Simulation summary

Calculations on Ir2Y3Si2 (Pbcm, orthorhombic) with r2SCAN yield a minimum Ir–Si interatomic distance of 2.43 angstrom, a minimum Y–Ir interatomic distance of 2.87 angstrom and a minimum Y–Si interatomic distance of 2.93 angstrom.
Calculations on Ga6AgMg (Cmmm, orthorhombic) with r2SCAN yield a V/N of 18.2 Å³ per atom.
Calculations on CdSr3Li (Cmcm, orthorhombic) with r2SCAN yield an average net Bader charge per Sr atom of 0.93 e and an average net Bader charge per Cd atom of -3.17 e.
With r2SCAN, we obtain for lutetium scandium oxide (LuScO3) (Pnma, orthorhombic) a number of electrons in occupied 5d states per Lu atom of 1.2, a lutetium 5d band centre (filled states only, valence band top at zero) of -2.33 eV, a number of electrons in occupied 4f states per Lu atom of 14, a lutetium 4f band centre (filled states only, valence band top at zero) of -1.75 eV, a number of electrons in occupied 3d states per Sc atom of 1.2 and a scandium 3d band centre (filled states only, valence band top at zero) of -2.36 eV.